Simulation summary

With WC, we obtain for Al<sub>3</sub>Co<sub>3</sub>NbTa<sub>2</sub>Li<sub>3</sub> in Imm2 (remark: doubtful: it includes the strain energy of another functional's geometry) a formation energy from the elements of -0.34 eV per atom.
Calculations on samarium oxide fluoride (SmOF) in Pnma with r2SCAN yield a largest local magnetic moment (spin contribution) of 4.896 μ_B.
With r2SCAN, we obtain for Hg<sub>2</sub>AgCu<sub>3</sub>Si<sub>2</sub>Se<sub>4</sub>Te<sub>4</sub> in C2 a calculated VBM–CBM gap of 0.43 eV.
With r2SCAN, we obtain for In<sub>5</sub>Pt(100) in P2<sub>1</sub>/m (12.5 Å film) a ⟨d<sub>NN</sub>⟩ of 2.806 Å, a distance between the top and bottom atomic planes of the slab of 12.01 Å and a closest atom–atom distance of 2.671 Å.
Calculations on a neutral S vacancy in Hf2SSe3 in P3m1 (24-atom cell, from the pure elements) with r2SCAN+D3(BJ) yield a formation energy E<sub>f</sub> of 4.76 eV.
Calculations on the (001) surface of AgCu3 in Imma (22.1 Å film) with EAM (force field) yield a surface energy of 0.96 J/m².
Calculations on a sheet of YFeF6 in C2/m (1 layer) with r2SCAN+rVV10 yield a ⟨d<sub>NN</sub>⟩ of 1.967 Å, a distance between the outermost atomic planes of 2.553 Å and an a-axis lattice constant of 6.504 Å.
With HSE06, we obtain for Pt<sub>6</sub>Rh<sub>2</sub>Ru(100) in C2/m (8.2 Å film) a calculated VBM–CBM gap of 0.00 eV.
With r2SCAN, we obtain for Ge substituting for C in Nb2C in P-3m1 (1 in 9) a density of electronic states g(E) within roughly 0.4 eV on either side of the Fermi level of 0.477 states/eV per atom.
With SevenNet-l3i5 (machine-learned potential), we obtain for Al<sub>2</sub>Cu<sub>3</sub>Co<sub>2</sub>(11-20) in R3m (5.2 Å film) a surface energy of 1.52 J/m².
With HSE06, we obtain for GaIrO<sub>4</sub> in I4<sub>1</sub>md a mean atomic volume of 10.2 Å3/atom.
With PET-MAD-S 1.6 (machine-learned potential), we obtain for a neutral Zr<sub>Nb</sub> center in NbZrN<sub>2</sub> in P6<sub>3</sub>mc (32-atom cell, from the pure elements) a formation energy E<sub>f</sub> of -1.47 eV.
Calculations on a Sn<sub>Hf</sub> center (site 2 of 2) in ordered Hf<sub>0.8</sub>Zr<sub>0.2</sub>S<sub>2</sub> in P-3m1 (1 in 12) with LDA (remark: doubtful: it includes the strain energy of another functional's geometry) yield a substitution energy E<sub>sub</sub> of 4.31 eV.
With LDA, we obtain for the (001) surface of ZrTaO4 in P21/c (5.3 Å film) a density of electronic states g(E) within roughly 0.2 eV on either side of the Fermi level of 0.522 states/eV per atom.
Calculations on AlPt<sub>2</sub>CaGe(100) in P4/nmm (6.1 Å film) with r2SCAN yield a surface energy of 1.12 J/m².
Calculations on In<sub>2</sub>Au<sub>4</sub>MgCa in C2/m with r2SCAN yield a density of electronic states g(E) within roughly 0.4 eV on either side of the Fermi level of 0.320 states/eV per atom.